Computed values

Cu(100) (clean surface), ordered monolayer of the carboxylic acid C3H6O2 (R-COOH → RCOO* + ½ H2, R = ethyl), 4.51 molecules per nm², 2 per cell by r²SCAN+rVV10 on rev-vdW-DF2 geometries (remark: not checked against measurements) → ΔE_rxn per molecule (vs uncoated surface + gas, negative if favourable) -1.31 eV, bare-surface work function Φ0 4.65 eV
pristine (0001) face of the α polymorph of Al₂O₃, ordered monolayer of the carboxylic acid C12H24O2 (R-COOH → RCOO* + H*, R = undecyl, H* on a surface anion), 2.56 molecules per nm², 1 per cell by optB88-vdW on rev-vdW-DF2 geometries (remark: not checked against measurements) → ΔE_rxn per molecule (vs uncoated surface + gas, negative if favourable) -3.33 eV
bare Co(0001), ordered monolayer of the phosphonic acid C12H27O3P (R-PO(OH)2 → RPO3* + H2, R = dodecyl), 3.17 molecules per nm², 1 per cell by optB88-vdW on rev-vdW-DF2 geometries (remark: not checked against measurements) → ΔE_rxn per molecule (vs uncoated surface + gas, negative if favourable) -2.59 eV
bare monoclinic WO3(001), ordered monolayer of the phosphonic acid C2H7O3P (R-PO(OH)2 → RPO3H* + H*, R = ethyl, H* on a surface anion), 1.84 molecules per nm², 1 per cell by BEEF-vdW on rev-vdW-DF2 geometries (remark: not checked against measurements; protons moved, so the layer isn't quite the equation's product) → ΔE_rxn per molecule (vs uncoated surface + gas, negative if favourable) -1.56 eV
Mo(110) (clean surface), ordered monolayer of the phosphonic acid C10H6F17O3P (R-PO(OH)2 → RPO3H* + ½ H2, R = 1H,1H,2H,2H-perfluorodecyl), 2.38 molecules per nm², 1 per cell by rev-vdW-DF2 (remark: not checked against measurements) → ΔE_rxn per molecule (vs uncoated surface + gas, negative if favourable) -3.27 eV, energy change per unit area on reaction of the gas with the uncoated surface (negative if energy is released) -7.8 eV/nm², bare-surface work function Φ0 4.84 eV
pristine anatase TiO₂(101), ordered monolayer of the thiol C4H10S (R-SH → RS* + H*, R = butyl, H* on a surface anion), 3.45 molecules per nm², 2 per cell by rev-vdW-DF2 (remark: not checked against measurements; protons moved, so the layer isn't quite the equation's product) → ΔE_rxn per molecule (vs uncoated surface + gas, negative if favourable) -1.01 eV, energy change per unit area on reaction of the gas with the uncoated surface (negative if energy is released) -3.5 eV/nm²
(001) face of bare monoclinic HfO₂, ordered monolayer of the phosphonic acid C18H39O3P (R-PO(OH)2 → RPO3H* + H*, R = octadecyl, H* on a surface anion), 3.79 molecules per nm², 1 per cell by r²SCAN+rVV10 on rev-vdW-DF2 geometries (remark: not checked against measurements) → ΔE_rxn per molecule (vs uncoated surface + gas, negative if favourable) -5.29 eV
(1̄11) face of bare monoclinic ZrO₂, ordered monolayer of the carboxylic acid C11H5F17O2 (R-COOH → RCOO* + H*, R = 1H,1H,2H,2H-perfluorodecyl, H* on a surface anion), 2.25 molecules per nm², 1 per cell by r²SCAN+rVV10 on rev-vdW-DF2 geometries (remark: not checked against measurements) → ΔE_rxn per molecule (vs uncoated surface + gas, negative if favourable) -3.33 eV
bare (100)-oriented TiN surface, ordered monolayer of the phosphonic acid C18H39O3P (R-PO(OH)2 → RPO3* + H2, R = octadecyl), 3.2 molecules per nm², 2 per cell by rev-vdW-DF2 (remark: not checked against measurements) → ΔE_rxn per molecule (vs uncoated surface + gas, negative if favourable) -4.42 eV, energy change per unit area on reaction of the gas with the uncoated surface (negative if energy is released) -14.1 eV/nm², bare-surface work function Φ0 3.19 eV
W(110) (clean surface), ordered monolayer of the amine C4H11N (R-NH2 → RNH2*, R = butyl), 4.72 molecules per nm², 1 per cell by BEEF-vdW on rev-vdW-DF2 geometries (remark: not checked against measurements) → ΔE_rxn per molecule (vs uncoated surface + gas, negative if favourable) -1.02 eV, bare-surface work function Φ0 5.07 eV
bare (111)-oriented Cu₂O surface, ordered monolayer of the alcohol C10H5F17O (R-OH → RO* + H*, R = 1H,1H,2H,2H-perfluorodecyl, H* on a surface anion), 2.15 molecules per nm², 2 per cell by optB88-vdW on rev-vdW-DF2 geometries (remark: not checked against measurements; a non-stoichiometric surface may be more stable; protons moved, so the layer isn't quite the equation's product; includes a rearrangement of the surface) → ΔE_rxn per molecule (vs uncoated surface + gas, negative if favourable) -2.22 eV
Si(111) with a full monolayer of atomic H in atop positions, ordered monolayer of the alkene C6H12 (Si-H* + R-CH=CH2 → Si-CH2CH2R*, R = butyl), 3.13 molecules per nm², 2 per cell by rev-vdW-DF2 (remark: not checked against measurements) → ΔE_rxn per molecule (vs uncoated surface + gas, negative if favourable) -1.65 eV, energy change per unit area on reaction of the gas with the uncoated surface (negative if energy is released) -5.2 eV/nm²
bare Ta(110), ordered monolayer of the thiol C8H18S (R-SH → RS* + ½ H2, R = octyl), 3.72 molecules per nm², 2 per cell by BEEF-vdW on rev-vdW-DF2 geometries (remark: not checked against measurements) → ΔE_rxn per molecule (vs uncoated surface + gas, negative if favourable) -3.02 eV, bare-surface work function Φ0 5.01 eV
Ru(0001) (clean surface), ordered monolayer of the phosphonic acid C12H27O3P (R-PO(OH)2 → RPO3* + H2, R = dodecyl), 3.97 molecules per nm², 1 per cell by BEEF-vdW on rev-vdW-DF2 geometries (remark: not checked against measurements) → ΔE_rxn per molecule (vs uncoated surface + gas, negative if favourable) -2.22 eV, bare-surface work function Φ0 5.23 eV